| Compound | System | Method | Remark | Result |
|---|---|---|---|---|
| SiH2I2(ads) → SiHI2(ads) + H(ads) on Si-terminated CoSi2(111), CO-precovered at 3.6 nm⁻² | lateral cell area: 1.12 nm² | r2SCAN+rVV10//rev-vdW-DF2 | the same calculation in rev-vdW-DF2 missed its lab check on clean surfaces' barriers | Ea from the adsorbed reactant 0.64 eV; ETS − E(separately adsorbed products) 1.44 eV; saddle-point energy with respect to the gaseous reactant 0.07 eV |
| reaction SiH4* → SiH3* + H* on Si-terminated IrSi(011) (axes b < a < c) precovered with 2.5 CH2CHCH2 per nm² | lateral cell area: 1.57 nm² | optB88-vdW//rev-vdW-DF2 | the same calculation in rev-vdW-DF2 missed its lab check on clean surfaces' barriers | Ea from the adsorbed reactant 0.17 eV; ETS − E(separately adsorbed products) 1.89 eV |
| reaction Ni(CH2CHCH2)(Cp)* → Ni(Cp)* + CH2CHCH2* on Al/Ni-terminated NiAl(110) precovered with 4.3 C2H5 per nm² | lateral cell area: 0.94 nm² | r2SCAN+rVV10//rev-vdW-DF2 | the same calculation in rev-vdW-DF2 missed its lab check on clean surfaces' barriers; the layer rearranges into a higher form than its reference, and a lower one may exist; DFT didn't follow the whole path | Ea from the adsorbed reactant 1.67 eV; saddle-point energy with respect to the gaseous reactant 1.02 eV |
| CHC(O)CCHCHC* fragmentation step giving CCHCHCCO* + CH* on an Pt(111) slab | - | RPBE//rev-vdW-DF2 | - | Ea from the adsorbed reactant 0.96 eV |